LDA run on SnZrPbBaO6 in Pmm2 finished: Ba–neighbour distance averaged over the 4 closest atoms = 2.848 Å